We ran DFT (r2SCAN) on the (101) facet of tetragonal SnGaMg<sub>4</sub> in P4/mmm (film thickness 11.4 Å) and found that its electron work function is 3.69 eV. When the (010) surface of MgCd2ZnO4 in C2/m (4.7 Å film) is calculated with HISS, the theoretical VBM–CBM gap is 1.27 eV. We ran hybrid DFT (HSE06) on N replacing O (NO) (site 4 of 4) in monoclinic Mn<sub>4</sub>MgO<sub>8</sub> in C2 (1 out of 16) and found that its theoretical largest energy gap near the Fermi level is 1.750 eV, its theoretical electronic gap between occupied and empty levels is 1.750 eV, its M<sub>tot</sub> per cell is 1 μ_B and its largest on-site spin moment is 3.695 μ_B. When a neutral Ni interstitial in ZrNiSi in Pnma (24-atom cell) is calculated with DFT (r2SCAN) (remark: doubtful: the average over energy may be far from the value at the Fermi level itself, and can even change the other way), the density of states within about 0.4 eV of the Fermi energy is 0.480 states/eV per atom. We ran DFT (LDA) on a neutral Al interstitial in GaAl6P2As5 in Imm2 (28-atom cell, from the pure elements) (remark: doubtful: it includes the strain energy of another functional's geometry) and found that its E<sub>f</sub> is 2.66 eV. When Hf2InN in R3m is calculated with DFT-PBEsol, the density of states within about 0.4 eV of the Fermi energy is 0.361 states/eV per atom. We ran DFT (r2SCAN) on the (10-10) surface of ScTiNi in P-62m (14.5 Å film) and found that its electron work function is 3.46 eV. We ran DFT (r2SCAN) on the (010) surface of TaW3 in Immm (6.7 Å film) and found that its mean nearest-neighbor separation is 2.720 Å, its distance between the top and bottom atomic planes of the slab is 4.544 Å and its minimum atomic pair distance r<sub>min</sub> is 2.690 Å. When rhombohedral Sn<sub>4</sub>CuPd<sub>2</sub> in R-3m is calculated with PET-OMAD-S (machine-learned potential), the c<sub>44</sub> is 36.30 GPa, the Poisson's ratio (Hill) is 0.363, the polycrystalline longitudinal sound velocity is 3.834 km/s, the speed of sound (shear waves, polycrystal) is 1.779 km/s and the elastic Debye temperature θ<sub>D</sub> is 218.4 K. We ran DFT (r2SCAN) on tetragonal SrTe<sub>3</sub> in P-42<sub>1</sub>m and found that its formation energy from the elements is -0.93 eV per atom. We ran vdW-DF-C09 on the (11-20) facet of rhombohedral Sb<sub>3</sub>Te<sub>2</sub> in R-3m (film thickness 10.5 Å) and found that its density of states within about 0.2 eV of the Fermi energy is 0.430 states/eV per atom. When triclinic Sn<sub>8</sub>Pd<sub>5</sub>Ni in P1 is calculated with MACE-MPA-0 (machine-learned potential), the G<sub>H</sub> is 29.86 GPa, the modulus of elasticity (Hill average) is 80.37 GPa, the maximum phonon frequency at Γ (simulation cell) is 187.9 cm^-1, the energy of mixing ΔE<sub>mix</sub> (reference states: Ni<sub>3</sub>Sn<sub>4</sub> and Pd<sub>3</sub>Sn<sub>4</sub>, both in space group C2/m) is 4.639 meV/atom, the Poisson's ratio (Hill) is 0.346 and the polycrystalline longitudinal sound velocity is 3.794 km/s. When W replacing Mo (WMo) in A15 trimolybdenum silicide (1 out of 24) is calculated with DFT (r2SCAN), the a-axis length is 4.886 Å, the average nearest-neighbor distance at the 14-coordinate dopant site is 2.838 Å and the relative change in mean atomic volume is 0.077 %. When Sb replacing Pb (SbPb) in hexagonal Pb<sub>3</sub>CuHf<sub>5</sub> in P6<sub>3</sub>/mcm (1 out of 12) is calculated with DFT (r2SCAN), the a-axis length is 8.650 Å, the unit cell dimension c is 5.843 Å, the average nearest-neighbor distance at the 13-coordinate dopant site is 3.189 Å and the relative change in mean atomic volume is -0.450 %. We ran r²SCAN+rVV10 on a sheet of RhTeBr in P21/m (2 layers) and found that its CBM depth below vacuum is 5.44 eV. We ran PET-OMAD-S+D3(BJ) (machine-learned potential) on KInI3 in R3 and found that its formation energy from the elements is -1.15 eV per atom. When a neutral missing Nb atom (VNb) in trigonal ordered ZrTa<sub>0.5</sub>Nb<sub>0.5</sub>N<sub>2</sub> in P3m1 (32-atom cell, chemical potentials of the pure elements) is calculated with SevenNet-l3i5 (machine-learned potential), the E<sub>f</sub> is 2.75 eV. We ran DFT-PBEsol on a neutral missing Ni atom (VNi) (next to 8 Ni and 4 Pd) in tetragonal Ni<sub>5</sub>Pd<sub>4</sub> in I4/mmm (27-atom host supercell, Ni-rich regime) and found that its E<sub>f</sub> is 1.17 eV. We ran rSCAN on a neutral missing Sb atom (VSb) in rhombohedral ordered Ga<sub>0.75</sub>Al<sub>0.25</sub>P<sub>0.75</sub>Sb<sub>0.25</sub> in R3m (calculated in a cell of 32 atoms) (remark: doubtful) and found that its M<sub>tot</sub> per cell is 1.065 μ_B and its largest on-site spin moment is 0.112 μ_B. When the (100) facet of orthorhombic SnAl<sub>2</sub>Sr<sub>3</sub>Ge in Imm2 (film thickness 4.3 Å) is calculated with r²SCAN+D3(BJ)-ATM, the electron work function is 2.86 eV. We ran DFT (r2SCAN) on triclinic Al<sub>2</sub>K<sub>2</sub>As<sub>2</sub>O in P-1 and found that its theoretical VBM–CBM gap is 2.37 eV. We ran BEEF-vdW on Ni replacing Co (NiCo) in tetragonal ZnCo<sub>2</sub>Ge in P4/mmm (1 out of 16) (remark: doubtful: the cells may be in different spin or electronic states, so their differences needn't come from the stated change) and found that its density of states within about 0.4 eV of the Fermi energy is 0.597 states/eV per atom. We ran r²SCAN+rVV10 on Au replacing Ni (AuNi) in trigonal Al<sub>6</sub>Cu<sub>2</sub>AgNi in P3m1 (1 out of 4) and found that its density of states within about 0.4 eV of the Fermi energy is 0.255 states/eV per atom. We ran hybrid DFT (HSE06) on MnCu5Ge2 in Amm2 (remark: not the ground state) and found that its theoretical VBM–CBM gap is 0.00 eV.